First-principles data

When Cd2Sn2As2BiSb (space group C2) is calculated with SevenNet-l3i5+D3(BJ) (machine-learned potential), the lowest optical phonon frequency at Γ (imaginary shown as negative) is 29.55 cm^-1.
We ran r2SCAN on ZrRuFeGe (space group F-43m) and found that its ρ is 9.268 g/cm³, its ⟨d_NN⟩ is 2.653 Å, its unit-cell parameter a is 6.126 Å and its average Ge-site bond length (8 nearest neighbors) is 2.653 Å.
We ran HSE06 on InAl3AsSb3 (space group P3m1) (remark: doubtful: the gap is so narrow that the bands may be inverted) and found that its orientationally averaged effective hole mass (harmonic average) is 0.181 m_0.
When MgHg3S2Se2 (space group R3m) is calculated with r2SCAN, the ΔH_f is -0.42 eV per atom.
When Cs2NaNbSe4 (space group I-42m) is calculated with vdW-DF3-opt1, the theoretical minimum direct band gap is 1.706 eV.
When Nb6NiAu (space group Pm-3) is calculated with PBEsol, the compression modulus is 199 GPa.
When RbAg2F3 (space group Immm) is calculated with PBEsol, the volume is 17.0 A^3/atom.
When Ni3InSn2 (space group P6/mmm) is calculated with HISS (remark: doubtful), the density of states within about 0.2 eV of the Fermi energy is 0.200 states/eV per atom.
When ZnSbAs (space group P3m1) is calculated with r²SCAN+D4, the density of states within about 0.2 eV of the Fermi energy is 0.363 states/eV per atom and the mean Fermi speed is 9.448 10⁵ m/s.
When LaAu2ZnCd (space group F222) is calculated with r²SCAN+D3(BJ)-ATM, the volume is 21.9 A^3/atom.
When CsRbCdZn2O4 (space group Cm) is calculated with TPSS, the average electron effective mass is 0.32 m_0.
We ran AM05 on LiMgBi (space group R-3m) and found that its orientationally averaged effective hole mass (harmonic average) is 0.134 m_0.